Computed values

Q: What does r2SCAN+D3(BJ) give for a sheet of PH4Br (P4/nmm) (3 layers)?
A: The cleavage energy is 1.01 J/m2.

Task: estimate the mTASK result for the orthorhombic TiBi₂(010) surface (Fddd) (10.1 Å thin film).
Answer: work function φ 3.73 eV

Task: estimate the HSE06 hybrid DFT result for an Ag_Al center (6-fold site) in brownmillerite C2A (25% Ag doping).
Answer: unit cell dimension a 14.66 Å, cell length b 5.540 Å, unit-cell parameter c 5.311 Å, average distance from the impurity site to the 6 nearest atoms 2.201 Å and volume change per atom 6.167 %

Q: What does DFT-LDA give for rhombohedral MgPbSe₂ (R3m)?
A: The calculated E_g (direct) is 1.218 eV.